Simulation summary

Q: What does DFT (r2SCAN) give for Ti3Rh2Pt (P4/mmm, No. 123)?
A: The log moment slope with log volume is 1.23 and the hydrostatic bulk modulus is 194 GPa.

Task: estimate the DFT (r2SCAN) result for Hf3MnCo2 (P4/mmm).
Answer: log moment slope with log volume 2.19 and hydrostatic bulk modulus 157 GPa

Q: What does DFT (r2SCAN) give for Sc3Sn (P63/mmc)?
A: The log moment slope with log volume is 0.41 and the hydrostatic bulk modulus is 71.9 GPa.

Task: estimate the DFT (r2SCAN) result for NiMnPdS4 (Imma, No. 74).
Answer: log moment slope with log volume 1.95 and hydrostatic bulk modulus 97.9 GPa

Q: What does DFT (r2SCAN) give for TiCrP (P-62m, No. 189)?
A: The log moment slope with log volume is 8.99 and the hydrostatic bulk modulus is 203 GPa.

Task: estimate the DFT (r2SCAN) result for Sc7Ni2S2 (Imm2, No. 44).
Answer: log moment slope with log volume 3.07 and hydrostatic bulk modulus 87.6 GPa

Task: estimate the DFT (r2SCAN) result for La2FeRhSi2 (P-4m2).
Answer: log moment slope with log volume 0.69 and hydrostatic bulk modulus 64.3 GPa

Q: What does DFT (r2SCAN) give for Sc4ZrO (C2/c, No. 15)?
A: The log moment slope with log volume is 0.72 and the hydrostatic bulk modulus is 83.8 GPa.